First-principles data

When Zn3Mg3S4Se2 (#156) is calculated with SCAN, the theoretical Eg (direct) is 2.478 eV.
When Pd5Ni (P-62m) is calculated with r2SCAN, the volume per atom is 14.4 A^3/atom.
We ran HSE06 on cesium lithium uranium oxide (Cs2Li4UO6) (#164) and found that its theoretical Eg (direct) is 4.193 eV and its hole eff. mass (directional harmonic avg.) is 1.418 m₀.
We ran BLYP on AlGeSb (#164) and found that its ΔHf is -0.16 eV per atom.
We ran HSE06 on InGaPAs (Pm) and found that its theoretical VBM–CBM gap is 1.10 eV.
We ran LDA on Na2TeF6 (P-31m) (P-31m order with 33% unlike pairs) and found that its ΔHf is -2.25 eV per atom.
We ran HSE06+D3(BJ) on C5H4N2S2 (#11) and found that its theoretical VBM–CBM gap is 1.57 eV.
When ordered Hg0.25Mg0.75S (#160) is calculated with PET-OMat-S (machine-learned potential), the ΔHf is -1.09 eV per atom.
When lead zinc sulfide (PbZn6S7) (#160) is calculated with BEEF-vdW, the average electron effective mass is 1.06 m₀.
We ran r2SCAN+rVV10 on barium magnesium lead oxide (Ba6MgPbO2) (#225) ((001) biaxial strain, ε = +1%) and found that its DOS within ~0.2 eV of EF is 0.869 states/eV per atom, its ΔE vs. the undeformed cell is 1.100 meV per atom and its mean in-plane stress σ∥ (positive = tensile) is 0.517 GPa.
When InAsS3Se (#1) is calculated with r2SCAN, the volume per atom is 27.3 A^3/atom.
When cerium copper phosphide (CeCu2P2) (#139) is calculated with PET-OMat-S (machine-learned potential) (remark: without LO-TO splitting), the highest-frequency Γ mode without LO–TO splitting is 271 cm⁻¹.
We ran PET-MAD-S 1.6 (machine-learned potential) on tin telluride (Sn3Te4) (#12) (at 4.5 GPa) and found that its volume per atom is 30.1 A^3/atom.
When scandium titanium nitride (Sc3Ti5N8) (#166) (uniaxial [1-100] strain of +2%) is calculated with MACE-MPA-0 (machine-learned potential), the ΔE vs. the undeformed cell is 4.911 meV per atom and the σ (uniaxial, tension positive) is 7.583 GPa.
We ran HSE06 on NbMoCo intermetallic (#8) (at 7.5 GPa) and found that its DOS within ~0.4 eV of EF is 0.616 states/eV per atom.
We ran HSE06 on Zn5HgS5Se (#156) and found that its strong-absorption edge at α = 10 × 10⁴ cm⁻¹ is 4.048 eV, its R(589 nm) is 18.07 %, its n(589 nm) is 2.478, its imaginary refractive index (589 nm) is 0.015, its n(193 nm) is 2.784 and its imaginary refractive index (193 nm) is 1.318.
When Nb8CuNi3 intermetallic (#12) is calculated with HSE06, the theoretical VBM–CBM gap is 0.00 eV.
When Ta2NbMo3 intermetallic (#166) is calculated with PBEsol, the DOS within ~0.2 eV of EF is 0.746 states/eV per atom, the G_Hill is 70.36 GPa, the E_Hill is 191.9 GPa, the elastic stiffness coefficient c11 is 339.4 GPa, the elastic stiffness coefficient c12 is 200.5 GPa and the elastic stiffness coefficient c13 is 175.8 GPa.
When neptunium hydride (NpH3) (#164) ((0001) biaxial strain, ε = +3.6%) is calculated with PBEsol, the magnetic moment is 0.00 Bohr magnetons per atom.
When VWZn intermetallic (#156) (+2% equibiaxial strain in (11-20), other strain components zero) is calculated with BEEF-vdW, the DOS within ~0.2 eV of EF is 0.890 states/eV per atom, the average electron speed at the Fermi level is 2.668 10⁵ m/s, the ΔE vs. the undeformed cell is 15.18 meV per atom and the mean in-plane stress σ∥ (positive = tensile) is 7.932 GPa.
We ran PBEsol on LaPd2Zn2 (I4/mmm) (remark: without LO-TO splitting) and found that its highest-frequency Γ mode without LO–TO splitting is 191 cm⁻¹.
We ran HSE06 on SrHg2InBi intermetallic (#12) ((010) biaxial strain, ε = +2%) and found that its DOS within ~0.2 eV of EF is 0.170 states/eV per atom.
We ran r2SCAN on HfTi3O8 (Immm) (-0.8% uniaxial strain along [100]) (remark: doubtful) and found that its average electron effective mass is 1.09 m₀.
We ran HSE06 on zirconium titanium platinum silicide (ZrTi2PtSi4) (#6) and found that its DOS within ~0.2 eV of EF is 0.243 states/eV per atom.